First-principles data

## Ga₅Sb₃N₅As₃ [Pm]
DFT (PBEsol) results
avg. 1NN shell distance (Sb site): 2.347 angstrom

## In₄Sb₃PS₄ [Cm]
DFT (PBEsol) results
avg. 1NN shell distance (Sb site): 2.912 angstrom

## GdSbSO2 [Cm]
DFT (PBEsol) results
avg. 1NN shell distance (Sb site): 2.228 angstrom

## clinocervantite (diantimony tetroxide)
DFT (PBEsol) results
avg. 1NN shell distance (Sb site): 2.052 angstrom

## Ag₂AuSb₄ [C2/m]
DFT (PBEsol) results
avg. 1NN shell distance (Sb site): 3.078 angstrom

## Ir₂Sb₃N [P2₁]
DFT (r2SCAN) results
remark: doubtful: the result may have an error that comes from the set-up or the analysis
avg. 1NN shell distance (Sb site): 2.645 angstrom

## C₁₀H₄Sb₂S₂ [P2₁/c]
r²SCAN+D3(BJ) results
avg. 1NN shell distance (Sb site): 1.917 angstrom